Within HSE06 hybrid DFT, the titanium–aluminum complex (Ti_Hf–Al_Zr) in HfZrO4 (Pc, No. 7) (polar orthorhombic polymorph, (001) planes occupied alternately by hafnium and zirconium, defect with net charge -2, electron spin 1/2 and symmetry close to C1) is found to have a total spin-up minus spin-down population of the Al atoms of 0.00 electrons, a total spin-up minus spin-down population of the Hf atoms of 0.01 electrons, a total spin-up minus spin-down population of the O atoms of 0.08 electrons, a total spin-up minus spin-down population of the Ti atoms of 0.90 electrons and a total spin-up minus spin-down population of the Zr atoms of 0.01 electrons. Within r²SCAN on HSE06 geometries, the gallium–aluminum complex (Ga_Ge–Al_Ge) in argutite (GeO2) (q = 0, S = 1, approx. Cs point group) is found to have a total spin-up minus spin-down population of the Al atoms of -0.01 electrons, a total spin-up minus spin-down population of the Ga atoms of -0.01 electrons, a total spin-up minus spin-down population of the Ge atoms of -0.05 electrons and a total spin-up minus spin-down population of the O atoms of 2.07 electrons. Within HSE06 hybrid DFT, C on N's site next to Sc on Al's site in wurtzite AlN (P63mc) (charge 0, spin 1/2, about C3v symmetry) is found to have a total spin-up minus spin-down population of the Al atoms of 0.04 electrons, a total spin-up minus spin-down population of the C atoms of 0.68 electrons, a total spin-up minus spin-down population of the N atoms of 0.15 electrons and a total spin-up minus spin-down population of the Sc atoms of 0.14 electrons. The zirconium–nitrogen complex (Zr_Al–N_O) in α-Al2O3 (R-3c, No. 167) (q = -1, S = 1/2, approximately C1 symmetry) was studied in r²SCAN on HSE06 geometries, where its total spin-up minus spin-down population of the Al atoms equals 0.04 electrons, its total spin-up minus spin-down population of the N atoms equals -0.01 electrons, its total spin-up minus spin-down population of the O atoms equals 0.28 electrons and its total spin-up minus spin-down population of the Zr atoms equals 0.69 electrons.